GaAlIn₂Te₄ in Cm | PET-OMat-S (machine-learned potential) | transverse elastic wave velocity in the polycrystal 1.369 km/s | Debye temperature derived from elastic moduli 140.2 K
L12 InNi₃, ε_[001] = +2.4%, uniaxial | MACE-MPA-0 (machine-learned potential) | ΔE vs. the undeformed cell 2.898 meV/atom | uniaxial stress (tension positive) 2.979 GPa